- bare (111) facet of bixbyite-structured Y2O3, reaction Y* + 3 HCl(g) + 2 pyridine(g) → Y vacancy holding 3 H + YCl3(py)2(g) (py = pyridine) at a top Y atom (originally bonded to 5 O), 1.94 nm² cell: HSE06-D3(BJ)//r2SCAN+rVV10 (remark: not checked against measurements) overall reaction energy per atom removed -3.03 eV
- antipolar orthorhombic (Pbca) ZrO2 with Sc on 12.5% of the cation sites and compensating vacancies on 3.12% of the O sites, clamped to the polar phase's (001) plane at -2% biaxial strain, in its own lowest orientation, one quasi-random Zr28Sc4O62 cell: r2SCAN+rVV10 (remark: not checked against measurements) shortest edge of the pseudocubic cell 4.963 Å, middle edge of the pseudocubic cell 5.127 Å, longest edge of the pseudocubic cell 5.247 Å
- c-BN, interstitial B (B_{i}), net spin 0 μB at charge +1 and 1 μB at charge 0, in a metastable form at charge +1: HISS mass-weighted displacement ΔQ between the charge states (+1/0) 3.49 amu^½ Å, largest displacement of an atom between the charge states (+1/0) 0.60 Å
- shorted thin-film capacitor of wurtzite-structured Al0.67Sc0.33N(0001) with Ti-terminated TiN(111) as top and bottom electrodes, 8 cation planes thick, ordered alloy with zigzag chains of the rarer cation, rock-salt TiN strained to fit the film, abrupt single-domain model, polarized from bottom to top, with one added N atom in the top electrode, one per 55 Å², neutral cell, planes counted from the interface that the polarization points away from: r2SCAN+rVV10 (remark: not checked against measurements; the electrode is strained by up to 5.6%) defect-induced band shift relative to the Fermi level in cation plane 1 0.03 eV, defect-induced band shift relative to the Fermi level in cation plane 2 0.04 eV, defect-induced band shift relative to the Fermi level in cation plane 3 0.04 eV, defect-induced band shift relative to the Fermi level in cation plane 4 0.04 eV, defect-induced band shift relative to the Fermi level in cation plane 5 0.04 eV, defect-induced band shift relative to the Fermi level in cation plane 6 0.04 eV
- amorphous multicomponent oxide with In, Ga and Zn cations in a mole ratio of 5:1:6, O atom (of those within 4 Å) whose 1s level changes most at an O vacancy (charge 0): r2SCAN (remark: such values missed their lab check; a learned potential made the glass; some sites may ionize in a larger cell; some sites include a lasting rearrangement of the glass) size of the quadrupole coupling C_Q of ¹⁷O (mean over the 5 sites where it's bonded to 1 In and 3 Zn) 2.70 MHz
- step ZrI4* + H* -> ZrI3* + HI* over Al-terminated D0₂₃ ZrAl3(110): harmonic transition-state theory on RPBE//rev-vdW-DF2 (remark: the saddle is only one stage's, and another may be higher; DFT didn't follow the whole path) log10 of the forward rate constant in s⁻¹ (200 °C, per site at unit coverages) -9.1, log10 of the forward rate constant in s⁻¹ (300 °C, per site at unit coverages) -5.1, log10 of the forward rate constant in s⁻¹ (400 °C, per site at unit coverages) -2.3, log10 of the backward rate constant in s⁻¹ (300 °C, per site at unit coverages) 7.9
- adsorbate-free Co (0001) facet, surface Co atom (bonded to 9 Co, and to 2 C and Ru of the adsorbate; 0.3 Å above the adsorbate-free surface's top heavy atom) beside intact adsorbed RuCp2, coverage 1.19 per nm²: RPBE ΔSCF on r2SCAN+rVV10 geometries (remark: its lab check passed, but had no case like this; partly dissociated, with a bond stretched by over 18%; its calibration, in a metal, may not carry over; at best metastable, as a reacted form is lower; about the mean of a spin-split line) core-level Co 2p3/2 binding energy (from the Fermi level, calibrated to one measured line) 778.23 eV
- a-HfO2/a-SiO2 capacitor with TiN(001) top and bottom electrodes and an extra 1.7 O atoms per nm², Ti atom (bonded to 6 N at 1.72 to 2.54 Å; bonded to the added N; 0.4 Å outside the electrode's outer plane against the amorphous SiO2) at N on O's site (2.1 Å into the amorphous SiO2 from the electrode's outer plane) in a stack: LAK ΔSCF on r2SCAN geometries (remark: atoms' shifts narrowly missed their lab check; one small model of the interface; the stack has a lower, rebuilt form) core-level Ti 2p binding-energy shift (relative to the same atom without the defect) -0.74 eV
- gas-phase ligand exchange between MoF5 and SiH(CH3)3 to form MoHF4 and SiF(CH3)3: transition-state theory with Eckart tunneling on PW6B95-D3(BJ)//ωB97X-D3(BJ) (ωB97X-V for some structures) (remark: not checked against measurements) log10 of the rate constant in cm³ molecule⁻¹ s⁻¹ (100 °C, high-pressure limit) -16.4, log10 of the rate constant in cm³ molecule⁻¹ s⁻¹ (200 °C, high-pressure limit) -16.2, log10 of the rate constant in cm³ molecule⁻¹ s⁻¹ (300 °C, high-pressure limit) -16.0, log10 of the rate constant in cm³ molecule⁻¹ s⁻¹ (400 °C, high-pressure limit) -15.8
- clean germanium (111) surface with a 2×2 array of adatoms, reaction Ga(CH3)3(g) → Ga(CH3)2* + CH3* (dissociative adsorption; Ga(CH3)2 goes to the Ge rest atom and CH3 to the Ge adatom) at an adatom and the nearest rest atom (bare Ge and bare Ge), 1.66 nm² cell: r2SCAN+rVV10 Ga-Ge distance at the transition state (a bond that the reaction forms) 2.56 Å, C-Ge distance at the transition state (a bond that the reaction forms) 2.42 Å, Ga-C distance at the transition state (a bond that the reaction breaks) 2.21 Å, lower bound on the transition state's imaginary frequency 350 cm-1
- the reaction CH3CH(CH3)OH* → CH3C(CH3)OH* + H* on Ru(0001) precovered with 1.3 dmbd per nm², 1.59 nm² cell, dmbd: 2,3-dimethylbutadiene: RPBE//rev-vdW-DF2 (remark: any barrier to entering the layer is left out) energy of the transition state relative to the gas-phase reactant 1.30 eV
- OH-terminated α-cristobalite SiO2(101) with 4.9 OH nm⁻² as single silanols, reaction O-Zr(NEtMe)3* + N2H4 → O-Zr(NEtMe)2(NHNH2)* + HNEtMe (co-reactant's ligand exchange; following O-H* + Zr(NEtMe)4 → O-Zr(NEtMe)3* + HNEtMe; the grafted Zr is bonded to one O and one OH of the surface), 1.63 nm² cell: r2SCAN+rVV10 zero-point correction to the activation barrier (from the adsorbed state) -0.08 eV, zero-point correction to the transition-state energy (relative to the separated reactants) -0.05 eV, zero-point correction to the adsorption energy before reaction 0.03 eV
- Ta2N [P-31m, trigonal], C_{i} diffusion, at rest C takes a site of N and pushes that atom out: PBEsol on rescaled r2SCAN geometries (remark: not checked against measurements; the lowest interstitial has a host atom off its site, which may take a high barrier to reach; in the undisturbed crystal it would dissolve less, bind to vacancies more strongly and perhaps move faster; reaching this path from the most stable site may cost more) migration barrier for diffusion within the (001) plane (without zero-point energy) 3.30 eV, migration barrier for diffusion within the (001) plane (with zero-point energy from r2SCAN) 3.26 eV
- HF-adsorbed β-Si3N4(0001) (5.3 HF per nm², starting termination 6.0 F and 6.0 NH per nm²), removal of one surface atom as SiF4(g), 1.50 nm² cell: HSE06//r2SCAN+rVV10 (remark: not checked against measurements; a rebuilt layer, which a real surface needn't reach; an upper bound) removal energy (at the easiest site found, with any ligands taken from the surface) 1.26 eV
- 4H-SiC, substitutional Re on the Si site (ReSi), 4H polytype, charge -1, on the Si site with 4 C at 1.89 to 1.90 Å, atom: C with 3 Si at 1.83 Å and 1 Re at 2.03 Å, 2.0 Å from the defect: r2SCAN Bader charge of C (ground state) -2.47 e, change in the Bader charge of C (from the perfect crystal) 0.26 e
- amorphous Ga-Zn-O with Ga:Zn = 2:1, O atom (bonded to 2 Ga and 1 Zn; 2.99 Å from the defect) at an O vacancy holding one H (charge +1; as H on metal; the missing O was bonded to 2 Ga and 1 Zn; nearest metals Ga at 1.7 Å, Zn at 3.0 Å, Ga at 3.0 Å, Ga at 3.2 Å and Ga at 3.5 Å): HSE06 on r2SCAN geometries (remark: such values missed their lab check; a learned potential made the glass; includes a lasting rearrangement of the glass) quadrupole coupling C_Q of ¹⁷O 6.10 MHz
- gas-phase dissociative electron attachment e⁻ + Zr(NMe2)3(OSiH3) → Zr(NMe2)2(OSiH3)⁻ + NMe2: PBE0-D3(BJ)//ωB97X-D3(BJ) (remark: not checked against measurements) thermochemical threshold energy at 0 K 3.38 eV
- MoCl5* + Al* → MoCl4* + AlCl* on Mo(110) (14.3 Al/nm² precoverage), 1.12 nm² cell: rev-vdW-DF2 (remark: a lower path, on which other bonds change too, may exist) Mo-Cl distance in the transition state (breaking bond) 3.28 Å, Cl-Al distance in the transition state (forming bond) 3.06 Å, magnitude of the transition state's imaginary frequency (rigid slab) 85 cm-1, net Bader charge on the adsorbate in the transition state -2.97 e, zero-point correction to the forward barrier -0.03 eV
- monoclinic HfO2, W–Y complex (WHf–YHf), charge -1, spin 1, about C1 symmetry, nucleus: Hf with 7 O at 2.04 to 2.23 Å, 3.4 Å from the atom with the most spin: HSE06 net spin on the atom (in its Voronoi cell) 0.003 electrons, net d spin on the atom (in its PAW sphere) 0.002 electrons
- otherwise clean GaAs(001) with the β2(2×4) reconstruction, reaction Al(CH3)2* → AlCH3* + CH3* (decomposition of an adsorbed fragment; the group's CH3 moves to a surface Ga atom that is two bonds from its site, and its Al atom bonds to a surface As atom that is bonded to its site) at a threefold atom at the trench's edge and the dimer atom that it bears (Ga-CH3 and As-Al(CH3)2), 2.55 nm² cell: r2SCAN+rVV10 (remark: the surface rearranged as it relaxed) zero-point correction to the activation barrier -0.01 eV, zero-point correction to the reaction energy 0.01 eV
- clean α-Al2O3(0001) slab, O atom (bonded to C and Ti) of intact adsorbed Ti(OiPr)4, coverage 0.73 per nm²: HSE06 ΔSCF on r2SCAN+rVV10 geometries (remark: not checked against measurements) core-level O 1s binding-energy shift (relative to O bonded to C and Ti in gaseous Ti(OiPr)4) -0.11 eV
- PtAl2 [Fm-3m, cubic], substitutional K on the Al site (KAl): r2SCAN Bader charge of K 0.61 e, magnetic moment of K 0 μB, relaxation volume 16.2 Å³, shortest K-Pt distance 2.78 Å, shortest K-Al distance 3.09 Å
- CaF2-type CoSi2, substitutional Y on the Co site (YCo): r2SCAN (remark: not checked against measurements) lowest principal value of the elastic dipole (positive if it expands the crystal) 22.8 eV, middle principal value of the elastic dipole (positive if it expands the crystal) 30.2 eV, highest principal value of the elastic dipole (positive if it expands the crystal) 31.1 eV
- bixbyite In2O3 [Ia-3], Ti on In's site next to Zn on In's site, charge +1, spin 1/2, on the In site with 6 O at a mean 2.19 Å and the In site with 6 O at a mean 2.19 Å, about C1 symmetry: r2SCAN on HSE06 geometries (remark: a lower, rearranged state exists) net spin on all the In atoms -0.03 electrons, net spin on all the O atoms 1.02 electrons, net spin on all the Ti atoms 0.00 electrons, net spin on all the Zn atoms 0.01 electrons
- intermediate state in Sn-O bond cleavage by H3PO4(aq) in SnO2 modeled as the cluster Sn(OH)3-OSn(OH)3, 6 further explicit waters, etchant at 1 mol/L, a path on which the metal first binds the new group; at this point: with the bond whole and a new group other than water on the metal: B3LYP-D4/C-PCM Sn-O distance (bond to the leaving group) 2.081 Å
- gas-phase HfH3I···AlH3 adduct formed prior to ligand exchange to HfH4 and AlH2I, singlet: ωB97X-D3(BJ) entropy at 298 K and 1 bar relative to the separated reactants -141.9 J/(mol K), Hf-Al distance (additional bond between the two reactants) 2.63 Å, Hf-Al Mayer bond order (additional bond between the two reactants) 0.54, Hf-H distance (additional bond between the two reactants) 2.07 Å, Hf-H Mayer bond order (additional bond between the two reactants) 0.38, H-Al distance (additional bond between the two reactants) 1.65 Å
- clean m-WO3(001), ligand transfer O* + Hacac → O-H* + acac*, which hands acac to a top W atom (originally bonded to 5 O), 1.08 nm² cell: rev-vdW-DF2//r2SCAN+rVV10 (remark: not checked against measurements) adsorption energy before reaction (negative if bound) -1.13 eV
- InGaZnO4 [P2/m, monoclinic], Al–Li complex (AlGa–LiZn), with its cations ordered, net spin 1 μB at charge 0 and 0 μB at charge -1: DD-r2SCAN (remark: the pair isn't bound at some charges) transition level above valence band (0/-1) 1.14 eV, transition level below conduction band (0/-1) 2.94 eV
- amorphous Ga-Zn oxide (Ga:Zn = 5:1), O atom (bonded to 3 Ga; 2.49 Å from the defect) at an O vacancy holding two H (charge 0; as two H on metals; the missing O was bonded to 3 Ga; nearest metals Ga at 1.7 Å, Ga at 1.9 Å, Ga at 2.0 Å, Ga at 3.2 Å and Zn at 3.2 Å): r2SCAN (remark: such values missed their lab check; a learned potential made the glass; includes a lasting rearrangement of the glass) quadrupole coupling C_Q of ¹⁷O 5.51 MHz, field-gradient asymmetry η 0.53
- the reactant complex of the gas-phase oxidative addition CoCl2 + HI → CoHCl2I, quartet: r2SCAN-D4//ωB97X-D3(BJ) (remark: not checked against measurements) enthalpy at 298 K relative to the separated reactants -40.6 kJ/mol
- gaseous AlMe2(hmds), name: (bis(trimethylsilyl)amido)dimethylaluminium: G0W0@ωB97X-D3(BJ)//ωB97X-D3(BJ) (remark: not checked against measurements) binding energy of occupied level 2 (counted from the highest, with levels of like energy grouped) 10.1 eV, binding energy of occupied level 3 (counted from the highest, with levels of like energy grouped) 10.1 eV, binding energy of occupied level 4 (counted from the highest, with levels of like energy grouped) 10.7 eV, binding energy of occupied level 5 (counted from the highest, with levels of like energy grouped) 11.5 eV, binding energy of occupied level 6 (counted from the highest, with levels of like energy grouped) 11.8 eV, binding energy of occupied level 7 (counted from the highest, with levels of like energy grouped) 12.9 eV
- amorphous multicomponent oxide with In, Ga and Zn cations in a mole ratio of 3:2:1, O atom (bonded to 2 In and 1 Zn; to 2 In, 1 Ga and 1 Zn without the defect; 3.43 Å from the defect) at interstitial H (charge -1; as H on metal; nearest metals Ga at 1.6 Å, In at 2.3 Å, Zn at 2.7 Å, In at 2.8 Å and In at 3.3 Å): r2SCAN (remark: such values missed their lab check; a learned potential made the glass; usually not the lowest form at this charge) quadrupole coupling C_Q of ¹⁷O 3.51 MHz, field-gradient asymmetry η 0.32